Computed values

Q: What does PBEsol give for a neutral Ti vacancy (next to 12 Fe, 3 Pt and 1 Ti) in Ti3Fe8Pt [P3m1] (36-atom cell, from the pure elements) (remark: doubtful)?
A: The formation energy is 4.44 eV.

Q: What does PET-OMAD-S (machine-learned potential) give for neutral V(Sn) in C1 Ca1 La2 Sn1 [P4/mmm] (30-site supercell, all Δμ = 0 relative to the elemental phases)?
A: The formation energy is 3.01 eV.

Task: estimate the r²SCAN+SOC result for neutral V(Te) (site 3 of 4) in Au1 Sn3 Te4 [R3m] (32-site supercell, all Δμ = 0 relative to the elemental phases) (remark: doubtful: it includes the strain energy of another functional's geometry).
Answer: formation energy 1.32 eV

Task: estimate the r2SCAN result for neutral V(N) (next to 3 In and 3 Sc) in ordered Sc0.25In0.5Al0.25N [R-3m] (32-site supercell, all Δμ = 0 relative to the elemental phases).
Answer: formation energy 3.37 eV

Task: estimate the PBEsol result for neutral V(B) (site 1 of 2) in B2 Ti1 W1 [Amm2] (28-site supercell, all Δμ = 0 relative to the elemental phases).
Answer: formation energy 3.13 eV

Task: estimate the MACE-MPA-0 (machine-learned potential) result for neutral v(Cr) (next to 2 Cr and 6 V) in Cr5 V3 [Im-3m] (supercell size: 32 atoms, chemical potential limit: Cr-rich).
Answer: formation energy 2.99 eV

Task: estimate the r2SCAN result for neutral V(W) (next to 3 S and 3 Se) in Nb1 S6 Se2 W3 [Imm2] (24-site supercell, all Δμ = 0 relative to the elemental phases) (remark: doubtful: it includes the strain energy of another functional's geometry).
Answer: formation energy 5.12 eV

Q: What does r2SCAN give for neutral Ga(Pt) in Ga2 Pt2 Rh1 [P-3m1] (45-site supercell, all Δμ = 0 relative to the elemental phases)?
A: The formation energy is 1.49 eV.

Q: What does HSE06 give for neutral V(Y) (next to 4 Bi and 2 S) in Bi4 S1 Y5 [I4/m] (30-site supercell, all Δμ = 0 relative to the elemental phases) (remark: doubtful: it includes the strain energy of another functional's geometry)?
A: The formation energy is 2.32 eV.

Task: estimate the PBEsol result for neutral vanadium on the cobalt site (4-fold site) in Co4 Ni1 S8 V1 [R3m] (28-site supercell, all Δμ = 0 relative to the elemental phases).
Answer: formation energy -0.25 eV

Q: What does PET-MAD-S 1.6 (machine-learned potential) give for neutral V(Ba) in Ba1 Se2 Te1 [C2/c] (32-site supercell, all Δμ = 0 relative to the elemental phases)?
A: The formation energy is 5.89 eV.

Q: What does HSE06 give for neutral Si(Co) (next to 3 Ge, 8 Ni and 2 Si) in ordered CoNi3Si0.5Ge1.5 [Pm] (24-site supercell, all Δμ = 0 relative to the elemental phases) (remark: doubtful: it includes the strain energy of another functional's geometry)?
A: The formation energy is 0.37 eV.

Task: estimate the SevenNet-0 (machine-learned potential) result for neutral V(Mg) in Al2 Ba1 Mg1 Zn2 [P-3m1] (24-site supercell, all Δμ = 0 relative to the elemental phases).
Answer: formation energy 0.88 eV

Task: estimate the r2SCAN result for a neutral S vacancy (site 2 of 2) in Pb6S2SeTe3 [C2] (36-atom cell, from the pure elements).
Answer: formation energy 2.48 eV

Task: estimate the HSE06 result for neutral v(Au) (next to 8 Au and 4 V) in Ag1 Au6 V1 [P4/mmm] (32-site supercell, all Δμ = 0 relative to the elemental phases) (remark: doubtful: it includes the strain energy of another functional's geometry).
Answer: formation energy 0.58 eV

Task: estimate the r2SCAN result for a neutral Ni vacancy (5-fold site) in Y2MnNi3Ga4 [P-4m2] (30-atom cell, from the pure elements).
Answer: formation energy 0.91 eV